Calculated properties

Compound & Space group & Case & Functional & Volume [Å³/atom] \\
\hline
kesterite ZnAg$_2$SiS$_4$ & - & +1.6% uniaxial strain along [110] & r2SCAN meta-GGA & 20.9 \\
GaIn$_5$AsPSb$_4$ & Cm, No. 8 & -0.5% uniaxial strain along [100] & r2SCAN meta-GGA & 31.2 \\
ZnCd$_2$BeS$_4$ & R3m, No. 160 & -2.4% uniaxial strain along [11-20] & DFT (PBEsol) & 20.3 \\
CsK2InCl6 & R3 & - & PET-OMat-S (machine-learned potential) & 36.0 \\
GaAl$_6$P$_3$As$_4$ & R3m, No. 160 & - & SevenNet-l3i5 (machine-learned potential) & 22.3 \\
ZrLu$_3$ & Pm-3m, No. 221 & - & SOGGA & 25.5 \\
NbZnF$_6$ & P312, No. 149 & at 15 GPa & DFT (PBEsol) & 10.7 \\
TiBaAs$_2$O$_8$ & P-3, No. 147 & - & r2SCAN meta-GGA & 14.4 \\
PdPtTa$_2$ & Cmmm, No. 65 & +1% biaxial strain in the (001) plane & HSE06 hybrid DFT & 16.2 \\
Pt$_3$Rh$_2$La & Cmmm, No. 65 & - & BEEF-vdW & 18.8 \\
TeSe3O8 & Ama2 & -3% uniaxial strain along [010] & r2SCAN+rVV10+SOC & 14.6 \\
Sn$_2$Ge$_2$STe$_3$ & R3m, No. 160 & - & SevenNet-0 (machine-learned potential) & 29.3 \\